Computed values

[r2SCAN+rVV10] C6H6N2O5 (P21/c): calculated smallest valence-to-conduction band gap at the same k-point = 2.750 eV
[PBEsol] CrSeO6 (P4/mmm, #123): E_f = -0.68 eV per atom
[DD-RSH-CAM] LuAgO2 (P63/mmc), +2.25% shear strain between [0001] and [1-100]: calculated band gap = 4.32 eV
[PET-OMAD-S (machine-learned potential)] V2Ti3Si4 (P21/c): G_Hill = 95.02 GPa, VRH Young's modulus = 236.4 GPa, ν (Hill average) = 0.244, longitudinal acoustic velocity (polycrystalline average) = 7.740 km/s, polycrystalline transverse sound velocity = 4.505 km/s, θD^el = 615.9 K
[SOGGA] NiCo2Fe5 (Cmm2, #35), uniaxial [100] strain of -1%: electronic density of states near the Fermi level (within about 0.2 eV) = 1.131 states/eV per atom, spin polarization P close to the Fermi level = -33.95 %, maximum spin magnetic moment on a single atom = 2.413 μ_B
[PBEsol] Yb3InC (Pm-3m): spectral reflectance at 589 nm = 52.50 %, n(589 nm) = 1.447, k at 589 nm = 2.489, n(193 nm) = 0.879, k at 193 nm = 1.489
[PET-OMat-S (machine-learned potential)] Sn2CdNiU2 (P-6m2, #187): K0 = 83 GPa
[r2SCAN+rVV10] WCo4Al3 (I4/mmm): electronic density of states near the Fermi level (within about 0.2 eV) = 0.281 states/eV per atom, spin polarization P close to the Fermi level = 83.35 %, maximum spin magnetic moment on a single atom = 0.898 μ_B
[TASK] LaF3 (P63/mmc), +2% uniaxial strain along [0001]: median of the energy distribution of optical transitions = 13.99 eV
[MACE-MPA-0 (machine-learned potential)] RuCr3Nb2Mn2 (Pmmm, #47): mean atomic volume = 14.2 Å3/atom
[WC] PbCd3Se2Te2 (Fmm2, #42) (remark: doubtful: it includes the strain energy of another functional's geometry): E_f = -0.37 eV per atom
[LDA] WSe2 (P21/m, #11) (remark: doubtful: it includes the strain energy of another functional's geometry): E_f = -0.45 eV per atom [observed: WSe2 (P63/mmc): formation enthalpy -185.3 kJ/mol (298 K)]
[SevenNet-0 (machine-learned potential)] Co3Cr (I4/mmm, #139), +1% equibiaxial strain in (001): strain energy = 0.680 meV per atom, average in-plane normal stress (+ tensile, − compressive) = 0.991 GPa
[PBEsol] PuCoC2 (Amm2), +0.75% biaxial strain in the (001) plane: magnetic moment = 1.19 μB/atom
[PBEsol] PbCdPSb (I212121, #24): E_f = 0.15 eV per atom
[PBEsol] VMnKF6 (P312, #149), ε_biax = -3% in the (0001) plane, all other strains zero: maximum spin magnetic moment on a single atom = 4.504 μ_B, strain energy = 10.29 meV per atom, average in-plane normal stress (+ tensile, − compressive) = -3.545 GPa
[r²SCAN] Sn2Ge3S5 (Immm, #71): mean atomic volume = 21.6 Å3/atom
[PET-MAD-S 1.6 (machine-learned potential)] Nb2Au4Cd3 (P-3m1): G_Hill = 30.03 GPa, VRH Young's modulus = 83.30 GPa, elastic tensor component C11 = 201.6 GPa, elastic tensor component C12 = 106.6 GPa, elastic tensor component C13 = 84.23 GPa, elastic tensor component C33 = 164.2 GPa
[r²SCAN] BiIn2LiSe2 (I-4m2, #119) (remark: doubtful: two programs disagree under PBEsol): length of lattice vector c = 18.17 angstrom
[r2SCAN+rVV10] VMo3S8 (Pmm2, #25): a = 3.174 angstrom, b lattice parameter = 12.22 angstrom, length of lattice vector c = 5.505 angstrom, volumetric mass density = 4.632 g/cm3, avg. NN distance rNN = 2.380 angstrom
[SevenNet-0 (machine-learned potential)] TiMoTaO6 (P-31c) (remark: without LO-TO splitting): highest optical phonon frequency at Γ = 674 cm⁻¹
[HSE06] tetragonal perovskite SnSrO3: calculated band gap = 3.53 eV [observed: SnSrO3 (perovskite, Pnma): optical gap 4.06 eV]
[rev-vdW-DF2] MoTiW2Te8 (Pmm2, #25): mean atomic volume = 26.0 Å3/atom
[PBEsol] Pd3Rh (C2/m, #12): mean carrier speed at the Fermi energy = 2.489 10⁵ m/s, ΔE relative to Pmmn = -48.40 meV per atom